Calculated properties

amorphous multicomponent oxide with In, Ga and Zn cations in a mole ratio of 2:3:1, O atom (bonded to 1 In and 2 Ga at 1.85 to 2.18 Å), sample 5, generated by quenching, no defect introduced | r2SCAN with semicore states (remark: such values missed their lab check; a learned potential made the glass) | ¹⁷O quadrupolar coupling constant C_Q: 5.62 MHz
amorphous Ga-Zn-O with Ga:Zn = 2:1, O atom (bonded to 3 Ga and 1 Zn; to 2 Ga and 1 Zn without the defect; 3.06 Å from the defect) at an O vacancy with one H 3.0 Å away (charge -1; as H on metal; the missing O was bonded to 2 Ga and 2 Zn; the metals nearest to the vacant site are Ga at 1.1 Å, Ga at 1.7 Å, Zn at 2.5 Å, Ga at 3.2 Å and Zn at 3.4 Å) | LAK on r2SCAN geometries (remark: such values missed their lab check; a learned potential made the glass; metals trap two of the electrons; includes a lasting rearrangement of the glass) | ¹⁷O quadrupolar coupling constant C_Q: -2.41 MHz
amorphous multicomponent oxide with In, Ga and Zn cations in a mole ratio of 1:1:2, O atom (of a hydroxyl; neighbours Ga at 1.93 Å (which has 4 O), Zn at 2.06 Å (4 O), In at 2.31 Å (6 O); H at 0.982 Å; 0.98 Å from the defect) at interstitial H (charge +1; as a hydroxyl; nearest metals Ga at 2.4 Å, Zn at 2.5 Å, Ga at 2.7 Å, Zn at 2.8 Å and In at 2.9 Å) | HSE06 on r2SCAN geometries (remark: such values missed their lab check; a learned potential made the glass) | ¹⁷O quadrupolar coupling constant C_Q: -5.82 MHz | η (EFG): 0.09
amorphous In-Ga-O with In:Ga = 2:1, O atom (bonded to 1 In and 2 Ga; 2.28 Å from the defect) at interstitial H (charge -1; as a hydroxyl; nearest metals In at 2.5 Å, In at 2.6 Å, In at 2.7 Å, Ga at 2.8 Å and Ga at 3.1 Å) | LAK on r2SCAN geometries (remark: such values missed their lab check; a learned potential made the glass; metals trap two of the electrons, and in HSE06 such forms are almost never as stable as charge +1; includes a lasting rearrangement of the glass) | ¹⁷O quadrupolar coupling constant C_Q: 5.24 MHz
amorphous In-Zn-O with In:Zn = 5:1, O atom (bonded to 4 In; 2.22 Å from the defect) at interstitial H (charge -1; as H on metal; nearest metals In at 1.8 Å, In at 1.9 Å, In at 2.1 Å, Zn at 3.1 Å and In at 3.4 Å) | LAK on r2SCAN geometries (remark: such values missed their lab check; a learned potential made the glass; the structure isn't a minimum in HSE06; usually not the lowest form at this charge) | ¹⁷O quadrupolar coupling constant C_Q: -2.24 MHz
amorphous multicomponent oxide with In, Ga and Zn cations in a mole ratio of 1:4:1, O atom (bonded to 1 In and 2 Ga; 3.00 Å from the defect) at interstitial H (charge -1; as a hydroxyl; nearest metals Ga at 2.4 Å, Ga at 2.5 Å, Ga at 2.6 Å, Ga at 3.0 Å and In at 3.1 Å) | LAK on r2SCAN geometries (remark: such values missed their lab check; a learned potential made the glass; metals trap two of the electrons, and in HSE06 such forms are almost never as stable as charge +1) | ¹⁷O quadrupolar coupling constant C_Q: 5.00 MHz
amorphous In-Ga-O with In:Ga = 1:5, O atom (bonded to 3 Ga; 3.74 Å from the defect) at interstitial H (charge +1; as a hydroxyl; nearest metals Ga at 2.4 Å, Ga at 2.5 Å, In at 2.5 Å, Ga at 2.7 Å and Ga at 3.3 Å) | HSE06 on r2SCAN geometries (remark: such values missed their lab check; a learned potential made the glass) | ¹⁷O quadrupolar coupling constant C_Q: 6.71 MHz
amorphous multicomponent oxide with In, Ga and Zn cations in a mole ratio of 3:1:1, O atom (bonded to 2 In, 1 Ga and 1 Zn; to 2 In and 1 Ga without the defect; 3.63 Å from the defect) at interstitial H (charge -1; as a hydroxyl; nearest metals Zn at 2.4 Å, Zn at 2.7 Å, In at 2.7 Å, In at 2.9 Å and In at 2.9 Å) | HSE06 on r2SCAN geometries (remark: such values missed their lab check; a learned potential made the glass; metals trap two of the electrons, and in HSE06 such forms are almost never as stable as charge +1; includes a lasting rearrangement of the glass) | ¹⁷O quadrupolar coupling constant C_Q: 2.09 MHz
amorphous In-Ga-Zn oxide (In:Ga:Zn = 3:2:1), O atom (bonded to 1 In, 1 Ga and 2 Zn; 2.87 Å from the defect) at an O vacancy holding one H (charge +1; as H on metal; the missing O was bonded to 1 In, 1 Ga and 2 Zn; nearest metals Ga at 1.9 Å, Zn at 2.3 Å, In at 2.5 Å, Zn at 2.6 Å and Ga at 3.2 Å) | LAK on r2SCAN geometries (remark: such values missed their lab check; a learned potential made the glass; includes a lasting rearrangement of the glass) | ¹⁷O quadrupolar coupling constant C_Q: -1.94 MHz
amorphous Ga-Zn oxide (Ga:Zn = 1:1), O atom (bonded to 3 Ga; 3.68 Å from the defect) at interstitial H (charge +1; as a hydroxyl; nearest metals Ga at 2.4 Å, Zn at 2.7 Å, Ga at 2.8 Å, Zn at 2.8 Å and Ga at 3.4 Å) | HSE06 on r2SCAN geometries (remark: such values missed their lab check; a learned potential made the glass) | ¹⁷O quadrupolar coupling constant C_Q: 5.52 MHz
amorphous In-Zn-O with In:Zn = 2:1, O atom (bonded to 1 In and 3 Zn; 3.41 Å from the defect) at interstitial H (charge -1; as H on metal; nearest metals Zn at 1.7 Å, In at 1.9 Å, In at 2.7 Å, In at 3.1 Å and In at 3.2 Å) | HSE06 on r2SCAN geometries (remark: such values missed their lab check; a learned potential made the glass; usually not the lowest form at this charge) | ¹⁷O quadrupolar coupling constant C_Q: 1.95 MHz
amorphous InGaZnO4 quenched at 3 K/ps, O atom (bonded to 2 Ga and 2 Zn; 2.75 Å from the defect) at an O vacancy (charge +2; the missing O was bonded to 1 Ga and 2 Zn; nearest metals Zn at 2.1 Å, Ga at 2.1 Å, Zn at 2.9 Å, In at 2.9 Å and Ga at 3.1 Å) | r2SCAN (remark: such values missed their lab check; a learned potential made the glass; includes a lasting rearrangement of the glass) | ¹⁷O quadrupolar coupling constant C_Q: -2.52 MHz | η (EFG): 0.32
amorphous In-Ga-Zn oxide (In:Ga:Zn = 5:1:6), O atom (bonded to 1 In and 2 Zn at 1.92 to 2.11 Å), defect-free, quenched sample 6 | LAK on r2SCAN geometries (remark: such values missed their lab check; a learned potential made the glass) | ¹⁷O quadrupolar coupling constant C_Q: 4.09 MHz
amorphous multicomponent oxide with In, Ga and Zn cations in a mole ratio of 10:1:1, O atom (bonded to 4 In; 2.82 Å from the defect) at an O vacancy holding one H (charge -1; as H on metal; the missing O was bonded to 4 In; nearest metals In at 2.0 Å, In at 2.5 Å, In at 2.5 Å, Ga at 2.7 Å and In at 3.2 Å) | LAK on r2SCAN geometries (remark: such values missed their lab check; a learned potential made the glass; it may ionize in a larger cell; metals trap two of the electrons, and in HSE06 such forms are almost never as stable as charge +1; includes a lasting rearrangement of the glass; the sign means little, as η is near 1) | ¹⁷O quadrupolar coupling constant C_Q: 2.67 MHz
amorphous Ga-Zn oxide (Ga:Zn = 1:2), O atom (bonded to 1 Ga and 3 Zn; 2.70 Å from the defect) at interstitial H (charge -1; as a hydroxyl; nearest metals Zn at 2.4 Å, Zn at 2.6 Å, Zn at 2.6 Å, Zn at 2.6 Å and Zn at 2.7 Å) | HSE06 on r2SCAN geometries (remark: such values missed their lab check; a learned potential made the glass; metals trap two of the electrons, and in HSE06 such forms are almost never as stable as charge +1; includes a lasting rearrangement of the glass) | ¹⁷O quadrupolar coupling constant C_Q: -2.17 MHz
amorphous In2O3, O atom (bonded to 3 In; 2.86 Å from the defect) at interstitial H (charge -1; as a hydroxyl; nearest metals In at 2.6 Å, In at 2.7 Å, In at 2.8 Å, In at 2.8 Å and In at 2.9 Å) | HSE06 on r2SCAN geometries (remark: such values missed their lab check; a learned potential made the glass; metals trap two of the electrons, and in HSE06 such forms are almost never as stable as charge +1; includes a lasting rearrangement of the glass) | ¹⁷O quadrupolar coupling constant C_Q: 2.50 MHz